Calculated properties

Within scalar-relativistic r2SCAN, the isolated neutral N–Bi diatomic system (different orbitals for different spins, lowest state found) (remark: spin-contaminated, so the true ground state's may differ) is found to have a number of spin-up minus spin-down electrons with the atoms 2 Å apart of 0.00. an isolated pair of neutral Rh and Hg atoms (lowest electronic state found, spin-unrestricted) was studied in scalar-relativistic MP2 (remark: unlike r2SCAN's), where its number of spin-up minus spin-down electrons with the atoms 1.2 Å apart equals 5 and its number of spin-up minus spin-down electrons with the atoms 2.6 Å apart equals 1. an isolated pair of neutral Mn and Sb atoms (lowest electronic state found, spin-unrestricted) was studied in scalar-relativistic PBE0 (remark: unlike r2SCAN's), where its number of spin-up minus spin-down electrons with the atoms 0.3 Å apart equals 2 and its number of spin-up minus spin-down electrons with the atoms 0.6 Å apart equals 0.00. Within scalar-relativistic PBE0, the isolated neutral Sr–Hf diatomic system (different orbitals for different spins, lowest state found) (remark: unlike r2SCAN's) is found to have a number of spin-up minus spin-down electrons with the atoms 1 Å apart of 2. the isolated neutral Rh–Os diatomic system (different orbitals for different spins, lowest state found) was studied in scalar-relativistic r2SCAN, where its number of spin-up minus spin-down electrons with the atoms 1.8 Å apart equals 5, its number of spin-up minus spin-down electrons with the atoms 2 Å apart equals 5 and its number of spin-up minus spin-down electrons with the atoms 2.2 Å apart equals 5. the isolated neutral N–Ag diatomic system (different orbitals for different spins, lowest state found) was studied in scalar-relativistic r2SCAN, where its number of spin-up minus spin-down electrons with the atoms 0.45 Å apart equals 2, its number of spin-up minus spin-down electrons with the atoms 0.5 Å apart equals 2, its number of spin-up minus spin-down electrons with the atoms 0.6 Å apart equals 2, its number of spin-up minus spin-down electrons with the atoms 0.7 Å apart equals 2, its number of spin-up minus spin-down electrons with the atoms 0.8 Å apart equals 2 and its number of spin-up minus spin-down electrons with the atoms 0.9 Å apart equals 2. the isolated neutral Si–Ti diatomic system (different orbitals for different spins, lowest state found) was studied in scalar-relativistic PBE0 (remark: unlike r2SCAN's), where its number of spin-up minus spin-down electrons with the atoms 0.3 Å apart equals 4 and its number of spin-up minus spin-down electrons with the atoms 0.8 Å apart equals 6. Within scalar-relativistic ωB97M-V, the isolated neutral Cr–Kr diatomic system (different orbitals for different spins, lowest state found) (remark: unlike r2SCAN's) is found to have a number of spin-up minus spin-down electrons with the atoms 0.25 Å apart of 0.00, a number of spin-up minus spin-down electrons with the atoms 1.8 Å apart of 4 and a number of spin-up minus spin-down electrons with the atoms 2 Å apart of 4.